Computed values

compound; case; functional; remark; Mo 3d5/2 binding energy (referenced to the Fermi level, calibrated to one measured line) [eV]; molybdenum 3d5/2 core-electron binding energy shift (ΔCEBE) from the same level in the substrate [eV]; initial-state Mo 3d5/2 chemical shift referenced to the substrate signal [eV]; Mo 3d5/2 core-level shift from the substrate line (final-state part only) [eV]
Mo(110), with half a layer of O in threefold hollows (2×1); "surface Mo atom (bonded to 2 O and 10 Mo, and to N of the adsorbate; 1.0 Å below the adsorbate-free surface's top heavy atom) beside intact adsorbed NO, coverage 0.89 per nm²"; r²SCAN ΔSCF on r²SCAN+rVV10 geometries; a bond of the surface opens; 228.55; 0.65; 0.69; -0.04